[RPBE//r2SCAN+rVV10] NiCl2(10-14), reaction Ni* + 2 Cl* + 2 HCOOH(g) → Ni vacancy + Ni(HCOO)2(g) + 2 HCl(g) at a top Ni atom (originally bonded to 5 Cl), 1.44 nm² cell (remark: r2SCAN+rVV10 missed its lab check on which materials etch; another spin state is close in energy): overall reaction energy per removed atom = 2.20 eV
[r2SCAN+rVV10//rev-vdW-DF2] CH3C(CH3)N* + O* → CH3C(CH2)N* + OH* on W(110) (remark: the same calculation in rev-vdW-DF2 missed its lab check): activation barrier with respect to the separately adsorbed reactants = 1.35 eV
[transition-state theory on optB88-vdW//r2SCAN+rVV10] clean (0001) surface of ruthenium, reaction Ru(EtCp)2 → C14H17Ru* + H* (by C-H scission; Ru(EtCp)2 = bis(ethylcyclopentadienyl)ruthenium) at a full inhibitor layer of trimethoxy(propyl)silane (bound by Si(nPr)(OMe)3 → SiC6H15O3* + ½ H2; 1.9 per nm²), less one molecule per cell,, A = 1.57 nm², P = 10 Pa (remark: not checked against measurements; assumes that the H is carried off; with estimated vibrations): log10(net TOF / s⁻¹) at 150 °C, without competing reactions = 4.2, log10(net TOF / s⁻¹) at 250 °C, without competing reactions = 4.1, log10(net TOF / s⁻¹) at 350 °C, without competing reactions = 4.1
[HSE06] Hf0.25Zr0.75O2 (polar orthorhombic Pca2₁) doped with Ba on 6.25% of the cation sublattice and charge-balanced by vacancies on 3.12% of O sites, zero stress, one Zr23Hf7Ba2O62 special quasirandom structure (SQS) (remark: not checked against measurements): a-axis lattice parameter = 5.309 Å, b-axis lattice constant = 5.055 Å, lattice parameter c = 5.141 Å
[HSE06 on r2SCAN+rVV10 geometries] polar o-Hf0.5Zr0.5O2 with 6.25% of the cations replaced by Ti, film constrained in plane to the (001) net of the polar phase, biaxially strained by -2%, own lowest-energy orientation, alloy modeled by one Hf15Zr15Ti2O64 SQS (remark: not checked against measurements): calculated band gap (counting any defect levels) = 4.70 eV
[r2SCAN] TaP (#109), freestanding 1.09-nm-thick (112)-oriented thin film, asymmetric slab of 10 atomic layers, Ta-terminated top surface, T = 300 K, transport along [1-10], projected onto atomic spheres (remark: magnetic here, unlike the bulk, perhaps spuriously; functionals differ widely on its moments): G_layer/G_total (ballistic, layer 7 from the top, Ta) = 10.1 %, G_layer/G_total (ballistic, layer 8 from the top, P) = 0.8 %, G_layer/G_total (ballistic, layer 9 from the top, Ta) = 26.0 %, G_layer/G_total (ballistic, layer 10 from the top, P) = 2.3 %
[ωB97M-V//ωB97X-D3(BJ)] the gas-phase dissociation TiF3Cl⁺ → TiF2Cl + F⁺ (remark: not checked against measurements): D(0 K) = 10.81 eV
[DD-PBE0 on HSE06 geometries] Si, silicon vacancy paired with interstitial hydrogen (V_Si–H_i), charge -1, spin 1, about C3v symmetry, nucleus: Si with 4 Si at 2.36 to 2.37 Å, 2.37 Å from the atom with the most spin, mean of 6 alike (remark: the ground state is unsure; the isotropic part lacks core polarization): isotropic ²⁹Si hyperfine parameter A_iso = -10.1 MHz, silicon-29 dipolar hyperfine coupling constant (A∥ − A_iso)/2 = -2.23 MHz
[ωB97M-V//ωB97X-D3(BJ)] gas-phase dissociative electron attachment e⁻ + TiCpH2 → TiCpH⁻ + H (remark: not checked against measurements; a ground state's spin is unsure): thermochemical threshold at 0 K = 2.25 eV
[optB88-vdW//rev-vdW-DF2] Nb(CH3)2(ads) on NbSi2(10-12) with Si termination (remark: the same calculation in rev-vdW-DF2 missed its lab check; a bond is so stretched that an adsorbate may be little more than its pieces): formation energy w.r.t. Nb(s) + CH4(g) + H2(g) = 0.68 eV
[r2SCAN+rVV10 on rescaled r2SCAN geometries] Ru2Al3 (#139), nitrogen trapped by the aluminum vacancy, lowest in energy of the symmetry-distinct Al sites, N coordination: 1 Al + 4 Ru, incl. vacancy formation relative to elemental Al, NH3 reacting to give trapped N and free H2 (remark: not checked against measurements): E_sol (no ZPE) = 3.89 eV, E_sol incl. r2SCAN ZPE = 3.46 eV
[r2SCAN+rVV10] uncovered Ir(111) surface, reaction TiCl3* → TiCl2* + Cl* (further dissociation; following TiCl4 → TiCl3* + Cl*; the grafted Ti is bonded to three Ir of the surface), surface cell area 1.02 nm² (remark: not checked against measurements): energy change of the reaction = 0.26 eV, reaction energy to the product, at the best site found = 0.17 eV
[ωB97M-V//r2SCAN+rVV10] β-Si3N4(0001) with 6.0 OH/nm² and 6.0 NH/nm², tricarbonyl(trimethylenemethane)ruthenium adsorbed on a full inhibitor layer of (dimethylamino)trimethylsilane (bound by SiMe3(NMe2) + H* → SiC3H9* + C2H7N; 2.0 per nm²), less one molecule per cell,, 1.50 nm² surface unit cell (remark: not checked against measurements; the slab has a lower form): molecular adsorption energy (negative if bound) = -0.77 eV
[HSE06 on r2SCAN+rVV10 geometries] antipolar orthorhombic (Pbca) Hf0.5Zr0.5O2 doped with 6.25 cat.% Ga, charge-compensated by oxygen vacancies on 1.56% of the O sites, film constrained in plane to the (111) net of the polar phase, biaxially strained by 0%, own lowest-energy orientation, alloy modeled by one Hf15Zr15Ga2O63 SQS (remark: not checked against measurements): relative energy with respect to the ferroelectric Pca2_1 film = 3.7 meV per formula unit
[r2SCAN+rVV10] antipolar orthorhombic ZrO2 (Pbca) with 6.25 cat.% Al, 6.25 cat.% Ga and charge-compensating oxygen vacancies (3.12% of O sites), zero stress, one Zr28Al2Ga2O62 special quasirandom structure (SQS): effective coordination number of Al = 5.3, mean bond length around Al = 1.931 Å, effective coordination number of Zr = 6.6, mean bond length around Zr = 2.140 Å, effective coordination number of Ga = 4.8, mean bond length around Ga = 1.952 Å
[RPBE ΔSCF on r2SCAN+rVV10 geometries] O(2×1)/Mo(110) with threefold-hollow adsorption at θ_O = 0.5, surface O atom (bonded to 3 Mo, and to B of the adsorbate; 0.2 Å above the adsorbate-free surface's top heavy atom; one of 2 alike) beside reacted B2H6 (split into B2H5 (on Mo and O) and H (on Mo)), areal coverage of 0.89 per square nanometer (remark: its lab check passed, but had no case like this; other products may be lower): O 1s binding energy (referenced to the Fermi level, calibrated to one measured line) = 531.45 eV